First-principles data

| formula | symmetry | system | method | Seebeck coefficient with 10²¹ electrons per cm³ at 600 K, with scattering in proportion to the density of states [μV/K] | Seebeck coefficient with 10²¹ holes per cm³ at 600 K, with scattering in proportion to the density of states [μV/K] |
|---|---|---|---|---|---|
| NaGeTe₂ | P2/c, monoclinic | temperature: 600, bands: hse06, doping: 21 | Boltzmann transport with scattering in proportion to the density of states (r²SCAN's bands fitted to HSE06's, with spin-orbit coupling) | -3 | -17 |
| Cs₃GeTe₃ | C2/c, monoclinic | - | Boltzmann transport with scattering in proportion to the density of states (r²SCAN's bands fitted to HSE06's, with spin-orbit coupling) | -6 | 101 |
| LiCuO₂ | C2/m, monoclinic | temperature: 600, bands: hse06, doping: 21 | Boltzmann transport with scattering in proportion to the density of states (r²SCAN's bands fitted to HSE06's, with spin-orbit coupling) | -126 | 134 |
| delafossite AgAlO₂ | R3̄m, rhombohedral | temperature: 600, bands: hse06, doping: 21 | Boltzmann transport with scattering in proportion to the density of states (r²SCAN's bands fitted to HSE06's, with spin-orbit coupling) | -14 | 227 |
| LiCuTe | I-4c2 | temperature: 600, bands: hse06, doping: 21 | Boltzmann transport with scattering in proportion to the density of states (r²SCAN's bands fitted to HSE06's, without spin-orbit coupling) | -10 | 58 |
| Ca₂ReAgH₆ | Fm3̄m, cubic | temperature: 600, bands: hse06, doping: 21 | Boltzmann transport with scattering in proportion to the density of states (r²SCAN's bands fitted to HSE06's, with spin-orbit coupling) | -56 | 170 |
| As2S3 | P63cm | temperature: 600, bands: hse06, doping: 21 | Boltzmann transport with scattering in proportion to the density of states (r²SCAN's bands fitted to HSE06's, with spin-orbit coupling) | -112 | 35 |
| O3-NaRhO₂ | R3̄m, rhombohedral | temperature: 600, bands: hse06, doping: 21 | Boltzmann transport with scattering in proportion to the density of states (r²SCAN's bands fitted to HSE06's, with spin-orbit coupling) | -100 | 259 |
| Ba₃SnTe₄ | Pmm2, orthorhombic | temperature: 600, bands: hse06, doping: 21 | Boltzmann transport with scattering in proportion to the density of states (r²SCAN's bands fitted to HSE06's, with spin-orbit coupling) | -54 | 69 |
| NiPt₃P₈ | R3̄, rhombohedral | temperature: 600, bands: hse06, doping: 21 | Boltzmann transport with scattering in proportion to the density of states (r²SCAN's bands fitted to HSE06's, with spin-orbit coupling) | 46 | 27 |
| Ca₂FePdH₆ | P3̄m1, trigonal | - | Boltzmann transport with scattering in proportion to the density of states (r²SCAN's bands fitted to HSE06's, with spin-orbit coupling) | -49 | 119 |
| Li₃Ti₅Co₃Ni₂Ge₅ | I4̄m2, tetragonal | temperature: 600, bands: hse06, doping: 21 | Boltzmann transport with scattering in proportion to the density of states (r²SCAN's bands fitted to HSE06's, with spin-orbit coupling) | -76 | 199 |
| KHf₂SbSe₆ | P3̄1m, trigonal | temperature: 600, bands: hse06, doping: 21 | Boltzmann transport with scattering in proportion to the density of states (r²SCAN's bands fitted to HSE06's, with spin-orbit coupling) | -126 | 119 |
| loellingite FeAs₂ | - | - | Boltzmann transport with scattering in proportion to the density of states (r²SCAN's bands fitted to HSE06's, with spin-orbit coupling) | -61 | 12 |
| AgGe2SbTe4 | R-3m | temperature: 600, bands: hse06, doping: 21 | Boltzmann transport with scattering in proportion to the density of states (r²SCAN's bands fitted to HSE06's, with spin-orbit coupling) | -14 | 42 |
| NaTlGa₂Te₄ | P4/mcc, tetragonal | temperature: 600, bands: hse06, doping: 21 | Boltzmann transport with scattering in proportion to the density of states (r²SCAN's bands fitted to HSE06's, with spin-orbit coupling) | 13 | 60 |
| PtAs₂ | Pa3̄, cubic | temperature: 600, bands: hse06, doping: 21 | Boltzmann transport with scattering in proportion to the density of states (r²SCAN's bands fitted to HSE06's, with spin-orbit coupling) | 26 | 20 |
| Ca₂NiO₄ | Pbam, orthorhombic | temperature: 600, bands: hse06, doping: 21 | Boltzmann transport with scattering in proportion to the density of states (r²SCAN's bands fitted to HSE06's, with spin-orbit coupling) | -138 | 59 |
| LiGeTe₂ | P1̄, triclinic | temperature: 600, bands: hse06, doping: 21 | Boltzmann transport with scattering in proportion to the density of states (r²SCAN's bands fitted to HSE06's, with spin-orbit coupling) | 24 | 26 |
| BeNiO₃ | P6₃/mmc, hexagonal | temperature: 600, bands: hse06, doping: 21 | Boltzmann transport with scattering in proportion to the density of states (r²SCAN's bands fitted to HSE06's, with spin-orbit coupling) | -108 | 162 |
| K₂SbAsS₄ | Pc, monoclinic | temperature: 600, bands: hse06, doping: 21 | Boltzmann transport with scattering in proportion to the density of states (r²SCAN's bands fitted to HSE06's, with spin-orbit coupling) | -68 | 76 |
| HfO₂ | R3̄, rhombohedral | temperature: 600, bands: hse06, doping: 21 | Boltzmann transport with scattering in proportion to the density of states (r²SCAN's bands fitted to HSE06's, with spin-orbit coupling) | -243 | 204 |
| Rh₃IrP₄Te₄ | R3, rhombohedral | temperature: 600, bands: hse06, doping: 21 | Boltzmann transport with scattering in proportion to the density of states (r²SCAN's bands fitted to HSE06's, with spin-orbit coupling) | -60 | 10 |